At the GW (G0W0 from r2SCAN) level, CdHg2Zn2Se5 (I-4m2) (on the lattice of MgHg2Zn2Se5) shows a calculated minimum vertical band gap of 0.889 eV.
At the PBEsol level, cubic magnesium peroxide ((001) biaxial strain, ε = -1%) shows a wavenumber of the lowest-lying optical phonon at the Brillouin zone centre (negative if imaginary) of 215.4 cm⁻¹, a mean electronic dielectric constant ε∞ of 3.021 and a mean long-wavelength refractive index of 1.738.
According to PET-OMAD-S+D3(BJ) (machine-learned potential), Al2Te5 (Cmc2_1, orthorhombic) ((001) biaxial strain, ε = +1%) has a ΔE vs. the undeformed cell of 1.107 meV per atom and a mean biaxial stress (tension positive) of 0.571 GPa.
According to HSE06, OsThH6 (R-3m, rhombohedral) (remark: doubtful: it includes the strain energy of another functional's geometry) has a ΔHf of -0.49 eV per atom.
At the LDA level, Ag2BaSiSe4 (I222, orthorhombic) shows a mean atomic volume of 24.4 Å³ per atom.
According to HSE06, cesium calcium iodide (Cmcm, orthorhombic) has a mean atomic volume of 45.6 Å³ per atom.
At the HSE03 level, Al3AgY3Ge2 (P-62m, hexagonal) shows a mean atomic volume of 20.4 Å³ per atom.
According to OFR2, LiMgLaPd2 (I-4m2) (+1.6% uniaxial strain along [100]) has a mean atomic volume of 20.0 Å³ per atom.
At the PBEsol level, ordered Ga0.75Al0.25Sb0.25P0.75 (Pm, monoclinic) (constrained to the Ga3AlSbAs3 lattice) shows a wavenumber of the lowest-lying optical phonon at the Brillouin zone centre (negative if imaginary) of 50.66 cm⁻¹.
At the SG4 level, Sn3Si5GeC3 (Cm, monoclinic) shows a mean atomic volume of 18.0 Å³ per atom.
According to HSE06+BSE, Ba4H4At3I (I4mm, tetragonal) has an index of refraction n at a wavelength of 589 nm accounting for electron-hole attraction of 2.368.
According to SCAN, TiMnRhSi (F-43m) has an electron effective mass of 0.55 m_0.
According to r2SCAN, CrHf5 (Cmmm, orthorhombic) (constrained to the Ti5Cr lattice) (remark: without LO-TO splitting) has a top zone-centre optical mode of 275 cm⁻¹.
According to HSE06, Cu2BeCl4 (I-42m, tetragonal) (8 GPa) (remark: doubtful: two programs disagree under PBEsol) has a c of 9.820 angstrom.
At the PBEsol level, MoTiGe2Si2 (Amm2, orthorhombic) shows a bulk modulus of 166 GPa.
According to r2SCAN, GeSn6C (P3m1, trigonal) has a DOS within ~0.2 eV of EF of 0.303 states/eV per atom.
According to GW (G0W0 from r2SCAN), Al2RuHf (F-43m, cubic) (constrained to the TiRuAl2 lattice) has a calculated energy gap of 0.29 eV.
According to HSE06, ZnPt2Fe (P4/mmm, tetragonal) has a calculated energy gap of 0.00 eV.
At the PET-OMat-S (machine-learned potential) level, MgHgZn2Te4 (P3m1) (-1% biaxial strain in the (0001) plane) shows a ΔE vs. the undeformed cell of 1.580 meV per atom and a mean biaxial stress (tension positive) of -0.775 GPa.
At the HSE06 level, GaZn2LiS4 (I-42m, tetragonal) shows a mean atomic volume of 19.9 Å³ per atom.
According to r2SCAN, Ca2SrSb2 (P-3m1, trigonal) has an electron effective mass of 0.60 m_0.
At the HSE06 level, Zr2TiAu (P4/mmm) shows a bulk modulus of 122 GPa.
At the r2SCAN level, HfSn3O8 (C222) (remark: without LO-TO splitting) shows a top zone-centre optical mode of 781 cm⁻¹.
According to optB86b-vdW, Hf3Rh2Cu (P4/mmm) (on the lattice of Hf3Co2Cu) has a DOS within ~0.2 eV of EF of 0.764 states/eV per atom.
According to r2SCAN+rVV10, AuNiTe (F-43m, cubic) (constrained to the NiCuTe lattice) has a net magnetic moment μ of 0.00 μB/atom.
At the PBEsol level, BeCd2ZnTe4 (R3m) shows a calculated minimum vertical band gap of 1.025 eV.
At the PBEsol level, Cu2TeS (Cmc21) (on the lattice of Ag2TeS) (remark: doubtful: a control may not isolate what it is meant to, or may not be quite as described; without LO-TO splitting) shows a top zone-centre optical mode of 298 cm⁻¹.
Experiment gives FeTe (P4/nmm) an ordered moment of 2 μB (for Fe). At the PBEsol level, FeTe (P63/mmc) shows a DOS within ~0.2 eV of EF of 0.847 states/eV per atom, an avg. Fermi velocity vF of 3.340 10⁵ m/s, a near-EF spin polarization of -8.66 % and a maximum site-projected spin moment of 1.543 Bohr magnetons.
At the r2SCAN level, Nb5Ru (P4/mmm) shows a DOS within ~0.2 eV of EF of 0.766 states/eV per atom.
In the lab, Be3N2 (P63/mmc) shows a = 2.841, c = 9.693 Å (β) and a density of 2.71 g/cm³ (β, hexagonal, theoretical (X-ray) density). According to r2SCAN, beta-beryllium nitride has an a-axis lattice constant of 2.836 angstrom, a c of 9.728 angstrom, a density of 2.698 g cm⁻³ and a mean nearest-neighbour (NN) spacing of 1.685 angstrom.
According to HSE06+BSE, YHBrI (P63mc) (+2% uniaxial strain along [0001], other dimensions held) has an Eb^exc of the direct-exciton ground state of 0.456 eV and an index of refraction n at a wavelength of 589 nm accounting for electron-hole attraction of 2.437.
According to r2SCAN, CsK2Cu3As2 (R-3m) has a mean electronic dielectric constant ε∞ of 6.971 and a mean long-wavelength refractive index of 2.640.